Calculated properties

Crystal, System, Theory, Remark, "Core-level Ir 4f7/2 binding energy (from the Fermi level, calibrated to one measured line) [eV]", Core-level Ir 4f7/2 binding-energy shift (relative to the substrate's own line) [eV]
bare Ir(111), "surface Ir atom (bonded to H and 9 Ir; 0.1 Å above the adsorbate-free surface's top heavy atom) beside the adsorbed product of the step GeH4 → GeH3* + H*, coverage 0.98 per nm²", PBEsol ΔSCF on r²SCAN+rVV10 geometries, "its lab check passed, but had no case like this; the product may have lower forms", 60.53, -0.28